{"compound": "migration of P atoms through the bulk ruthenium lattice", "method": "RPBE", "remark": "the same calculation in r2SCAN missed its lab check", "activation energy including any defect formation [eV]": 3.35}
{"compound": "Ni2Al3", "space_group": "P-3m1", "system": "D5₁₃ lattice, sheared in [-12-10] on (10-11) with the cell free to relax all other stresses", "method": "DFT-r2SCAN", "remark": "the indices depend on the axes' setting, which may be turned 180° about c from the usual one", "strain energy (at 1.4% shear strain) [meV/atom]": 0.8, "strain energy (at 3.5% shear strain) [meV/atom]": 4.9, "strain energy (at 7% shear strain) [meV/atom]": 19.6, "strain energy (at 10.5% shear strain) [meV/atom]": 43.3, "strain energy (at 14% shear strain) [meV/atom]": 75.3, "strain energy (at 17.5% shear strain) [meV/atom]": 114.2}
{"compound": "tetragonal ZrO2:Ga,V (P42/nmc, 9.38% Ga and 9.38% V relative to all cations)", "system": "fully relaxed Zr26Ga3V3O64 supercell, one special quasi-random structure", "method": "r2SCAN+rVV10", "remark": "the tetragonal cell is distorted, and is tetragonal only on average", "density [g/cm³]": 5.815, "effective polar phonon frequency [cm-1]": 258}
{"compound": "free-standing (10-10) film of 4 cation layers cut from hexagonal (P-3m1) La2O3", "system": "indices based on a 3.9 × 3.9 × 6.1 Å unit cell, 2×1 supercell, coverage of 5 H2O per 48 Å² on each side", "method": "one-shot HSE06 on r2SCAN+rVV10 orbitals and geometries", "remark": "not checked against measurements; the bare film is only metastable; sensitive to the arrangement of H", "change in ionisation energy from the bare film (from the bulk band edge, mean of both faces) [eV]": -0.04}
{"compound": "MoO2I2(ads) → MoOI2(ads) + O(ads) on Mo(110) at an Al precoverage of 14.3 nm⁻²", "system": "surface cell area 1.12 nm²", "method": "r2SCAN+rVV10//rev-vdW-DF2", "remark": "the same calculation in rev-vdW-DF2 missed its lab check on clean surfaces' barriers", "energy of the transition state relative to the gas-phase reactant [eV]": -4.26, "energy of the transition state less that on the clean surface, both relative to the gas [eV]": 2.29}
{"compound": "a-In-Ga-O (cation ratio In:Ga = 1:5)", "system": "O atom (neighbours Ga at 1.81 Å (which has 4 O), Ga at 1.92 Å (3 O), In at 2.12 Å (5 O); 2.17 Å from the defect) at an O vacancy (charge 0; the missing O was bonded to 4 Ga; nearest metals Ga at 1.3 Å, Ga at 1.6 Å, Ga at 2.3 Å, Ga at 2.3 Å and Ga at 3.4 Å), broadening width 1 eV, energies corrected to reproduce the experimental peak in ZnO", "method": "r2SCAN with a full core hole", "remark": "not checked against measurements; a learned potential made the glass", "peak cross-section of the O K-edge absorption (1st of 4 peaks) [Mb]": 0.99, "peak cross-section of the O K-edge absorption (2nd of 4 peaks) [Mb]": 0.99, "peak cross-section of the O K-edge absorption (3rd of 4 peaks) [Mb]": 0.31, "peak cross-section of the O K-edge absorption (4th of 4 peaks) [Mb]": 0.30}
{"compound": "corundum (aluminium oxide)", "system": "Ca_Al, charge +2, spin 3/2, about C3 symmetry, nucleus: Al with 6 O at 1.82 to 1.99 Å, 3.25 Å from the atom with the most spin, mean of 3 alike", "method": "DFT-HSE06", "remark": "the ground state is unsure; the isotropic part lacks core polarization", "isotropic ²⁷Al hyperfine coupling a [MHz]": -3.93, "axial ²⁷Al hyperfine coupling b (A∥ = a + 2b) [MHz]": 0.27}
{"compound": "fluorinated anatase TiO2(101) surface bearing 10.3 F per nm²", "system": "reaction Ti* + 4 F* + 2 HI(g) → Ti vacancy + TiF2I2(g) + 2 HF(g) at a top Ti atom (originally bonded to 4 O and 2 F), 1.16 nm² surface cell", "method": "r2SCAN+rVV10", "remark": "this method missed its lab check on which materials etch", "overall reaction energy per atom removed [eV]": 4.22}